Computed values

RPBE gives TiFe3Co2 (space group Cmmm, orthorhombic) (-3% biaxial strain in the (010) plane) (remark: doubtful) a net moment of 1.54 μB/atom.

r2SCAN meta-GGA predicts that TiNiZn2 (space group Fm-3m, cubic) (remark: doubtful: it includes the strain energy of another functional's geometry) has an energy of formation of -0.23 eV/atom.

DFT (PBEsol) gives ordered Ge1.5Si1.5N4 (space group P-6, hexagonal) (+3% biaxial strain in the (0001) plane) a lattice constant a of 8.068 Å, a lattice constant c of 2.961 Å, a density of 4.120 g/cm³, a mean distance to the nearest neighbour of 1.792 Å, a shortest distance from Si to its first shell of neighbours of 1.768 Å and a longest distance from Si to its first shell of neighbours of 1.779 Å.

rev-vdW-DF2 predicts that Sn2NF (space group Pmn21, orthorhombic) has a density of 5.952 g/cm³, a mean distance to the nearest neighbour of 2.250 Å, a lattice constant a of 3.479 Å, a lattice constant b of 9.280 Å, a lattice constant c of 4.674 Å and a mean distance from the N site to its 4 nearest neighbours of 2.230 Å.

DFT (PBE) predicts that ordered Mg0.5Zn0.5O (space group R3m, rhombohedral) (+1% biaxial strain in the (0001) plane) (remark: without LO-TO splitting) has a top optical phonon of 521 cm-1.

rev-vdW-DF2 predicts that TiSi2O6 (space group C222, orthorhombic) (at 4 GPa) has a volume of 15.2 Å³/atom.

WC gives SrCdF4 (space group P4/mmm, tetragonal) a lowest optical phonon at the zone centre (negative if imaginary) of 112.6 cm⁻¹.

PBE0@PBE gives BiSbSeTe2 (space group R3m, rhombohedral) (+3.6% biaxial strain in the (0001) plane, other dimensions held) (remark: doubtful: the step to a band edge, which was taken from another method's bands, may not hold here) a calculated band gap of 0.24 eV.

DFT (PBE) predicts that CoPtPdNi (space group Pm, monoclinic) (+0.5% biaxial strain in the (001) plane) has a net moment of 0.84 μB/atom.

GW (G0W0@PBE) gives ordered K0.5Na0.5LiSe (space group P4mm, tetragonal) (+1% biaxial strain in the (001) plane) a calculated band gap of 3.64 eV.

PET-OMat-S (machine-learned potential) predicts that cubic Laves phase ZrZn2 (-3% uniaxial strain along [001], other dimensions held) has an energy relative to the unstrained cell of 8.856 meV/atom and a uniaxial stress, positive in tension of -5.792 GPa.

DFT (PBEsol) predicts that ordered AlAs0.5Sb0.5 (space group P-4m2, tetragonal) (+3% biaxial strain in the (001) plane) has a lattice constant a of 4.311 Å, a lattice constant c of 5.733 Å, a density of 3.906 g/cm³, a mean distance to the nearest neighbour of 2.560 Å, a shortest distance from Sb to its first shell of neighbours of 2.650 Å and a longest distance from Sb to its first shell of neighbours of 2.650 Å.